Computed values

When Ba₃LiZn₂Cd₃Ga₆ (space group C2, No. 5) is calculated with r²SCAN, the formation energy per atom is -0.36 eV/atom. We ran SevenNet-l3i5 (machine-learned potential) on V₃Rh₅ (space group Amm2, No. 38) and found that its formation energy per atom is -0.39 eV/atom. When ZrHf₃TaCo (space group Imm2, No. 44) is calculated with GGA-PBEsol, the formation energy per atom is -0.06 eV/atom. When Mg₂Pt₃Pd₈ (space group P1̄, No. 2) is calculated with PET-MAD-S 1.6 (machine-learned potential), the formation energy per atom is -0.34 eV/atom.